Calculated properties

LAK on r2SCAN geometries predicts that an In atom (neighbours O at 2.05, 2.06, 2.10, 2.21 and 2.22 Å; nearest metal Ga at 3.30 Å; 6.01 Å from the defect) at an O vacancy holding one H (charge 0; as H on metal; the missing O was bonded to 2 In and 1 Ga; nearest metals In at 2.0 Å, In at 2.1 Å, Ga at 2.2 Å, Ga at 3.4 Å and In at 3.5 Å) in amorphous InGaZnO4 (cooled at 270 K/ps) (remark: not checked against measurements; a learned potential made the glass; the structure isn't a minimum in HSE06; the isotropic part lacks core polarization; this form is never the stable one in HSE06) has an A_iso(¹¹⁵In) of 23.8 MHz, a principal ¹¹⁵In hyperfine coupling constant of least magnitude of 20.6 MHz, a ¹¹⁵In hyperfine coupling tensor principal component (intermediate in magnitude) of 21.4 MHz and a ¹¹⁵In hyperfine coupling tensor principal component (largest in magnitude) of 29.5 MHz. a mean-field microkinetic model on RPBE//rev-vdW-DF2 (worse than guessing on published processes) gives thermal ALD of Cu on Cu(111) from [CuCl]3, then SiH(CH3)3 (doses: 10 Pa for 2 s then 100 Pa for 10 s, with 5 s purges) (remark: this model missed its lab check; growth may be false or begin too cold, as the functionals may put it too far downhill; no growth of Cu) a net Cu growth per cycle at 100 °C of 0.00 atoms/nm², a net Cu growth per cycle at 200 °C of 0.00 atoms/nm², a net Cu growth per cycle at 300 °C of 0.0072 atoms/nm² and a net Cu growth per cycle at 400 °C of 0.018 atoms/nm². HSE06 predicts that interstitial Zn near the interface of amorphous SiO2 on amorphous InGaZnO4 (model 2) (0.7 Å into the amorphous SiO2 from interface 1, bonded to 4 O at charge +2, bonded to 4 O at charge 0) (remark: one site in one model; a metastable level; includes a wider rearrangement of the stack; this method missed its lab check; includes rebonding) has an ε_vert(0→+1) − E_VBM(a-InGaZnO4) of 0.67 eV, a Franck-Condon shift in the final state of the 0 → +1 charge transition of 1.33 eV and a ΔQ (+1/0) of 12.9 amu^½ Å. harmonic transition-state theory on rev-vdW-DF2 predicts that the bond-breaking step HCHO* → CH2* + O* on fluorine-precovered ruthenium (0001), 11.8 F nm⁻² (1.02 nm² cell) (remark: this method missed its lab check on clean surfaces' barriers; the barrier may be far too high, as the path may not begin at the reactant's lowest pose) has a log10 of the forward rate coefficient in s⁻¹ at 200 °C of -9.8, a log10 of the forward rate coefficient in s⁻¹ at 300 °C of -6.0, a log10 of the forward rate coefficient in s⁻¹ at 400 °C of -3.3, a log10 of the site-normalized backward rate constant in s⁻¹ at unit coverages, 300 °C of -0.2 and a base-10 logarithm of the reaction probability per incident gas molecule at 300 °C, if not blocked by the layer of -12.8. r2SCAN gives a metal with a share of the trapped electrons at an O vacancy holding one H (charge -1; with two electrons trapped on metals) in amorphous Ga-Zn oxide (Ga:Zn = 5:1) (remark: such values missed their lab check; a learned potential made the glass; some sites include a lasting rearrangement of the glass) an average magnitude of ⁷¹Ga C_Q in GaO_4 environments (5 sites) of 20.2 MHz. r2SCAN+rVV10 predicts that a bilayer of α-In2Se3-type In2S3 (fourfold side down) on α-In2Se3-type In2S3 (fourfold side up) sliding from AcBbA BcCaB to AcBbA CaAbC stacking (under a vertical pressure of 2 GPa, sites lettered from the bottom, anions in capitals) (remark: not checked against measurements) has an absolute electrostatic potential step across an isolated α-In2Se3-type In2S3 layer on this lattice of 1.64 V. RPBE ΔSCF on r2SCAN+rVV10 geometries gives a Ti atom (in C6H18N3Ti; bonded to 3 N, and to 2 O of the surface) of the adsorbed product of the step Ti(NMe2)4 → Ti(NMe2)3* + NMe2* on W(110) with half a monolayer of O adsorbed at three-fold hollows in a (2×1) pattern (coverage 0.88 per nm²) (remark: its lab check passed, but had no case like this; its calibration, in a metal, may not carry over; the product may have lower forms; less sure for a transition metal in a compound) a Ti 2p3/2 binding energy (referenced to the Fermi level, calibrated to one measured line) of 455.22 eV. r2SCAN molecular dynamics predicts that the recoil ejection of AlF from the surface of initially bare Al(111), then modified (added F: 10.9 per nm²) (kick along the outward normal to the group AlF as a whole, which has 4 Al-F bonds to the surface and whose Al lies 1.55 Å below the highest atom, 0.83 nm² cell at 0 K, one trajectory after a recoil of 8.323 eV, the departing fragment being the kicked atoms with any ligands that hung on them, less any that have broken away) has a normal kinetic energy of the departing fragment at 152.04 fs of 0.47 eV and a normal kinetic energy of the departing fragment at 194.54 fs of 0.22 eV. optB88-vdW//rev-vdW-DF2 predicts that CH3CH2I(ads) → CH2CH2I(ads) + H(ads) on MeCp-covered Ir(111) (1.9 MeCp/nm²) (1.61 nm² cell) (remark: the same calculation in rev-vdW-DF2 missed its lab check on clean surfaces' barriers; the clean surface's cell may differ in width; further bonds break past the saddle) has a change in apparent activation energy relative to the clean surface, both measured from the gas phase of 0.33 eV. HSE06-D3(BJ)//r2SCAN+rVV10 predicts that the reaction O-AlMe(OiPr)* + NH2 → O-AlMe(OCMe2)* + NH3 (hydrogen abstraction by a radical; following O-H* + AlMe2(OiPr) → O-AlMe(OiPr)* + CH4; the grafted Al is bonded to one O and one OH of the surface) on α-cristobalite SiO2(101) with 4.9 single silanols per nm² (1.63 nm² cell) (remark: not checked against measurements) has a ΔE_rxn (separated reactants → separated products, best site found) of -0.71 eV. rev-vdW-DF2 predicts that the band of the antisymmetric N-C stretch of CH3 bonded to N (mixed with the rock of CH3 bonded to N; the higher in wavenumber of 2 such; one mode per cell) at the reacting site after the step SiMe2(NMe2)2 → SiMe2(NMe2)* + NMe2* on clean (-111) surface of HfO2 in the monoclinic phase (1.3 nm² cell) (remark: such values missed their lab check in r2SCAN+rVV10; the product may have lower forms) has a band position (harmonic approximation) of 1131 1/cm. r2SCAN on HSE06 geometries predicts that the Si–P complex (Si_Hf–P_Si) in HfSiO4 in I41/amd, tetragonal (charge 0, spin 1/2, about C1 symmetry, nucleus: Si with 3 O at 1.75 to 1.78 Å, part of the defect and with the most spin) (remark: the isotropic part lacks core polarization) has a ²⁹Si isotropic hyperfine coupling constant of -2613 MHz and an anisotropic part b of the silicon-29 hyperfine interaction (where A∥ = a + 2b) of -47.0 MHz. HSE06-D3(BJ)//r2SCAN+rVV10 predicts that the reaction Zn(OCH3)* + F* + Si(CH3)3(OCH3)(g) → Zn(OCH3)2* + SiF(CH3)3(g) at the added Zn atom (originally bonded to 5 F) on ZnF2(110) with an extra ZnF2 formula unit (1.65 nm² cell) (remark: not checked against measurements) has a ΔE of ligand uptake of -0.36 eV. r2SCAN+rVV10 on r2SCAN geometries gives an extra Zn atom in amorphous Zn2SiO4 (charge +2, Fermi level at mid-gap, mean over cells' lowest sites) (remark: not checked against measurements; a learned potential made the glass) a heat of solution relative to bulk Zn of -1.23 eV and an insertion energy relative to an isolated Zn atom of -2.92 eV. r2SCAN gives a Ga atom (neighbours O at 1.87, 1.92, 2.02 and 2.12 Å; H at 1.63 Å; nearest metal In at 3.02 Å; 1.63 Å from the defect) at an O vacancy holding one H (charge +1; as H on metal; the missing O was bonded to 1 In and 2 Ga; nearest metals Ga at 1.6 Å, In at 2.5 Å, Ga at 2.8 Å, Ga at 2.8 Å and In at 3.2 Å) in amorphous In-Ga-Zn oxide (In:Ga:Zn = 2:3:1) (remark: such values missed their lab check; a learned potential made the glass; includes a lasting rearrangement of the glass) a ⁷¹Ga QCC (C_Q) of -26.9 MHz and an electric-field-gradient (EFG) asymmetry η of 0.64. HSE06 ΔSCF predicts that an O atom (bonded to 1 H at 0.99 Å and 2 Si at 1.79 to 1.80 Å; bonded to the added H; at the Si/SiO2 interface at the channel's upper face) at interstitial H (charge +1; 1.0 Å into the amorphous SiO2 from the Si/SiO2 interface at the channel's upper face) in a stack of ZrO2/SiO2/(001) Si heterostructure (remark: atoms' shifts narrowly missed their lab check; one small model of the interface) has an O 1s core-level shift relative to the mean binding energy inside the defect-free amorphous SiO2 on the channel's upper face of 1.85 eV. harmonic transition-state theory on RPBE//rev-vdW-DF2 gives the elementary reaction cyclo[CH(SiCl3)CHCHCHCH]_ads → cyclo[CH(SiCl2)CHCHCHCH]_ads + Cl_ads over Mo/Si-terminated tetragonal-phase MoSi2(110) (remark: the barrier may be far too high, as the path may not begin at the reactant's lowest pose; DFT didn't follow the whole path; the saddle is mainly another motion than the bond's breaking) a log10 of the forward rate coefficient in s⁻¹ at 200 °C of 0.4, a log10 of the forward rate coefficient in s⁻¹ at 300 °C of 2.4, a log10 of the forward rate coefficient in s⁻¹ at 400 °C of 3.9, a log10 of the site-normalized backward rate constant in s⁻¹ at unit coverages, 300 °C of -5.4 and a log10 of the reactive uptake coefficient per gas-surface collision at T = 300 °C of -14.7. LAK on r2SCAN geometries gives a Ga atom (bonded to 4 O; 2.55 Å from the defect) at interstitial H (charge -1; as H on metal; nearest metals Ga at 1.5 Å, Ga at 2.6 Å, Zn at 2.9 Å, Zn at 3.0 Å and Ga at 3.1 Å) in amorphous Ga-Zn oxide (Ga:Zn = 1:2) (remark: such values missed their lab check; a learned potential made the glass; usually not the lowest form at this charge; includes a lasting rearrangement of the glass) a ⁷¹Ga QCC (C_Q) of 8.0 MHz. r2SCAN-D4//ωB97X-D3(BJ) gives the NbBr5···CH3CH(CH3)OH reactant complex on the gas-phase protonolysis pathway to Nb(CH3CH(CH3)O)Br4 + HBr (singlet) (remark: not checked against measurements) an enthalpy relative to the separated reactants at 298 K of -79.4 kJ mol⁻¹. PBEsol on r2SCAN+rVV10 geometries predicts that a polar tetragonal (P4mm) BaTiO3(001) slab between the (001) faces of two short-circuited platinum electrodes (17 cation planes thick, ending in BaO, fcc Pt strained to fit the film, abrupt single-domain model, with La in place of all the outermost cations at its top interface, polarized away from the top interface) (remark: not checked against measurements) has an out-of-plane electric field in the film (negative when opposite to the polarization) of 0.5 MV/cm. RPBE at r2SCAN's lattice gives S on O's site next to a vacancy of Zn in wurtzite ZnO in P63mc (charge -2, Cs symmetry, local vibrational mode: the 3rd highest of 4 found about its light atoms, mainly a stretch of Zn-S, in a phonon gap) (remark: its lab check passed, but had no case like this) a harmonic wavenumber ν̃ of 334 1/cm. HSE06 on r2SCAN geometries predicts that an O atom (bonded to 2 In and 3 Zn; to 2 In and 2 Zn without the defect; 2.67 Å from the defect) at an O vacancy (charge 0; the missing O was bonded to 2 In and 2 Zn; nearest metals Zn at 1.7 Å, In at 1.8 Å, In at 2.1 Å, Zn at 2.3 Å and Zn at 3.0 Å) in amorphous ternary oxide containing indium and zinc in a mole ratio of 1 to 1 (remark: such values missed their lab check; a learned potential made the glass) has a NQCC C_Q for ¹⁷O of -1.57 MHz. HSE06-D3(BJ)//r2SCAN+rVV10 predicts that the reaction N-H* + Mn(EtCp)2 → N-Mn(EtCp)* + EtCpH (first ligand exchange) on β-Si3N4(0001) surface with 6.0 NH2/nm² and 6.0 NH/nm² (1.50 nm² cell) (remark: not checked against measurements; the gas's spin state is unsure) has an adsorption energy before reaction (negative if bound) of -0.66 eV, a reaction energy with both reactants and products at infinite separation of 0.14 eV, a reaction energy ΔE, separated reactants → separated products, at the most favorable site found of -0.64 eV and a ΔE_rxn from the separated reactants to the adsorbed products, prior to desorption of -0.15 eV. DD-r2SCAN + one-dimensional multiphonon theory with HSE06 coupling predicts that an Au-for-Ti substitution in tetragonal SrTiO3 (net spin 0 μB at charge -1 and 1 μB at charge -2) (remark: one charge is never the lowest (negative U); depends on the cell's size; may include a distortion of the host itself; depends on where the coupling is taken; such values missed their lab check badly, and real capture can be far faster) has an electron-capture cross section of the -1 charge state at 300 K, direct multiphonon process of 7.2e-16 cm². PBEsol on HSE06 geometries predicts that the Fe–Be complex (Fe_Ga–Be_Ga) in hexagonal GaN (charge -1, spin 5/2, about C1 symmetry, nucleus: Ga with 4 N at 1.95 Å, 3.17 Å from the atom with the most spin) (remark: the isotropic part lacks core polarization) has a gallium-69 contact hyperfine constant of 10.1 MHz and an axial hyperfine coupling constant b of ⁶⁹Ga (with A∥ = a + 2b) of 1.18 MHz. rev-vdW-DF2 gives monolayer SnS2 on a polar monolayer of CuGaP2Se6 (√3×√3 on 1×1 cells, rotated by 30°, the polar layer strained to fit, the polar layer's dipole away from SnS2, which lies on its side without the Cu) (remark: not checked against measurements) a VBO (SnS2 − polar layer) of -0.882 eV, a valence band maximum of SnS2 relative to the vacuum level below the polar layer of -6.461 eV, a CBM of SnS2 relative to the CBM of the polar layer of -0.073 eV and an energy of the SnS2 conduction band bottom minus the vacuum energy under the polar layer of -4.918 eV. binary-encounter-Bethe (BEB) theory on G0W0 levels//ωB97X-D3(BJ) gives gaseous B(NH2) (name: amidoboron) (remark: not checked against measurements) a total ionization cross section at an incident electron energy of 70 eV of 4.82 Å², a total ionization cross section at an incident electron energy of 100 eV of 4.62 Å², a total ionization cross section at an incident electron energy of 200 eV of 3.61 Å², a total ionization cross section at an incident electron energy of 500 eV of 2.10 Å² and a total ionization cross section at an incident electron energy of 1000 eV of 1.27 Å². DD-RSH-CAM gives Ta on In's site in InAlP2 in P-4m2 (remark: a charge may not be stable) a minimum stable charge q_min of -1 e. r2SCAN+rVV10 predicts that an O atom (bonded to C; one of 4 alike) of intact adsorbed Mo(CO)6 on bare anatase TiO2(101) (coverage 0.86 per nm²) has an oxygen–carbon bond length of 1.14 Å and a perpendicular height above the outermost heavy atom of the adsorbate-free substrate of 1.6 Å. r2SCAN + T-matrix gives interstitial P in 3C-SiC (charge +1) (remark: not checked against measurements; the defect's scattering is probably a little low; a charged defect's resonance can depend on the cell's size) a ν_res, lowest resonant scattering frequency of phonons, sharp or broad, from phase shifts of 5.2 THz. DD-r2SCAN gives the C–Bi complex (C_Si–Bi_Si) in Si-I (net spin 1 μB at charge 0 and 0 μB at charge -1) a (0/-) thermodynamic transition level above the valence band edge of 0.99 eV and a (0/-) thermodynamic transition level below the conduction band edge of 0.16 eV. ωB97M-V/SMD//B3LYP-D4 predicts that aqueous acid attack by H3O⁺ on cluster-modeled WO3 (WO2(OH)-OWO2OH) with hydrolytic W-O bond rupture (4 further explicit waters, etchant at 1 mol/L, hydrolysis) (remark: this method missed its lab check; the vibrations don't confirm a saddle; the metal has fewer neighbors than in many solids, so may react far more easily than its film; the metal may hold too few waters; ωB97M-V's barriers on metals are below measured ones; forms with a further bridge, which can be much lower, were left out) has a ΔE‡_elec(gas) contribution to ΔG‡ (25 °C) of 16.7 kJ mol⁻¹, a continuum solvation contribution to the Gibbs energy of activation at 25 °C of 30.1 kJ mol⁻¹, a zero-point component ΔE_ZPE of the Gibbs activation energy at 25 °C of -3.8 kJ mol⁻¹, a thermal enthalpy term ΔH‡_therm of the Gibbs energy of activation at 25 °C of -1.0 kJ mol⁻¹ and a −TΔS‡ at 25 °C of 0.3 kJ mol⁻¹.